Simulation summary

When intermetallic TaFePd6 (space group P4/mmm) is calculated with r2SCAN, the volume is 14.8 Å³/atom.
We ran r2SCAN on AlGeS (space group Cmcm) and found that its energy of formation is -0.59 eV/atom.